DFT results

ordoñezite (zinc antimonate) by HSE06 with spin-orbit coupling where it matters, at 300 K → density of states effective mass for electrons m_de with the HSE06 hybrid functional 0.26 m0
(111) cubic Mg3Ni2Ga surface in Fd-3m by RPBE → energy of hydrogen adsorption with the revised Perdew–Burke–Ernzerhof (RPBE) functional -0.36 eV
CaAl2Si2-type BaMg2As2 by r2SCAN, without spin-orbit coupling, over all directions → electron effective mass m* 0.41 m0
tetragonal HfMoAl6 in P4/mmm by r2SCAN → atomic volume 15.8 Å^3/atom